Computed values

formula	symmetry	method	theoretical min. direct gap [eV]
Pb2Hg3S2Te3	Cm, no. 8	B3PW91	1.693